Calculated properties

MnFe3S4 in P-43m, cubic
functional: HSE06
calculated direct band gap: 2.59 eV